titanium dioxide in I4₁/amd, anatase, uniaxial-stress tensile loading along [100] / DFT-r2SCAN (remark: not checked against measurements; approximate; only a few wavevectors were tested) / critical true stress σc (phonon instability occurs first): 6.48 GPa / critical engineering tensile strain εc for the first lattice instability: 2.8 %
tantalum trialuminide in I4/mmm, D022, uniaxial [100] tension under a fixed hydrostatic pressure of 8 GPa, all other stress components relaxed, stress and strain taken as increments from the hydrostatic state / DFT-r2SCAN (remark: not checked against measurements; approximate; only a few wavevectors were tested) / critical true stress σc (phonon instability occurs first): 26.4 GPa / critical engineering tensile strain εc for the first lattice instability: 13.5 %
Ag-Sn compound Ag₃Sn in Pmmn, D0a, cell axes b < c < a, [001] uniaxial tensile loading, transverse and shear stresses relaxed / DFT-r2SCAN (remark: not checked against measurements; approximate; only a few wavevectors were tested) / true stress at the onset of the first instability (elastic): 4.78 GPa / critical engineering tensile strain εc for the first lattice instability: 16.4 %
ruthenium in Fm3̄m, biaxial tension, εxx = εyy, σzz = 0, z ⊥ (111) / DFT-r2SCAN (remark: not checked against measurements; run without spin, though a magnetic state lies lower at the highest stress; approximate; only a few wavevectors were tested) / critical true stress σc (phonon instability occurs first): 14.1 GPa / biaxial engineering strain at first instability: 2.1 %
hafnium nitride in Fm3̄m, [111] tensile deformation with full transverse and shear relaxation / DFT-r2SCAN (remark: not checked against measurements; approximate; only a few wavevectors were tested) / critical true stress σc (phonon instability occurs first): 58.5 GPa / critical engineering tensile strain εc for the first lattice instability: 18.7 %
FeAl in Pm-3m, in tension along [110], other stresses relaxed / DFT-r2SCAN (remark: not checked against measurements; a lower, probably false magnetic state was set aside; run without spin, though a magnetic state lies lower at the highest stress; approximate; only a few wavevectors were tested) / critical true stress σc (phonon instability occurs first): 19.4 GPa / critical engineering tensile strain εc for the first lattice instability: 7.1 %